First-principles data

According to MACE-MPA-0 (machine-learned potential), the Ta-Nb-Ag compound TaNb₆Ag (space group Pm3̄) has a vL (polycrystal) of 4.750 km/s, a vt (polycrystal) of 2.278 km/s and a Debye temperature from elastic constants of 289.6 K.
At the PBEsol level, the Pd-Au-In compound PdAu₂In (space group I4̄m2) shows a vL (polycrystal) of 3.577 km/s, a vt (polycrystal) of 1.350 km/s and a Debye temperature from elastic constants of 177.2 K.
At the PBEsol level, the W-Mo-Ir-Al compound WMoIrAl (space group Pmmm) shows a vL (polycrystal) of 5.398 km/s, a vt (polycrystal) of 2.759 km/s and a Debye temperature from elastic constants of 376.1 K.
At the PBEsol level, VRuP (vanadium ruthenium phosphide) (space group F4̄3m) shows a vL (polycrystal) of 6.643 km/s, a vt (polycrystal) of 3.081 km/s and a Debye temperature from elastic constants of 423.7 K.
According to r2SCAN, Zr₃CuAu₂Ga₃Sn₃ (space group P1̄) has a vL (polycrystal) of 4.175 km/s, a vt (polycrystal) of 2.045 km/s and a Debye temperature from elastic constants of 257.1 K.
At the PBEsol level, Mg₂AgSb (magnesium silver antimonide) (space group Fm3̄m) shows a vL (polycrystal) of 3.949 km/s, a vt (polycrystal) of 1.976 km/s and a Debye temperature from elastic constants of 239.6 K.
At the PBEsol level, ZnCdSi2P3As (space group P1) shows a vL (polycrystal) of 5.894 km/s, a vt (polycrystal) of 3.297 km/s and a Debye temperature from elastic constants of 399.8 K.
At the PET-OMAD-S (machine-learned potential) level, B1 LiBr shows a vL (polycrystal) of 3.894 km/s, a vt (polycrystal) of 2.287 km/s and a Debye temperature from elastic constants of 279.0 K. As measured, it has a longitudinal speed of sound of 3.624 km/s (rock salt, 295 K, Hill average of single-crystal elastic constants, ultrasonic pulse), a transverse speed of sound of 2.059 km/s (rock salt, 300 K, Hill average of single-crystal elastic constants, ultrasonic pulse) and a Debye temperature of 245 K.